compound; system; functional; remark; shift in carbon 1s binding energy from its value for C bonded to 3 H and one Si in N,N-dimethyltrimethylsilylamine vapour [eV]; initial-state contribution to the C 1s core-level shift relative to C bonded to 3 H and Si in gas-phase SiMe3(NMe2) [eV]; final-state component of the C 1s CLS vs C bonded to 3 H and Si in Me3SiNMe2(g) [eV]
α-cristobalite SiO2(101) with 4.9 single silanols per nm²; "C atom (in C3H9O3Si; bonded to 3 H and O) of the adsorbed product of the step O-SiMe3* + O3 → O-SiMe2(OOOMe)* (earlier: SiMe3(NMe2) binds at O-H and loses NMe2 as HNMe2), coverage 0.61 per nm²"; r2SCAN ΔSCF on r2SCAN+rVV10 geometries; "not checked against measurements; the product may have lower forms"; 2.81; 3.06; -0.25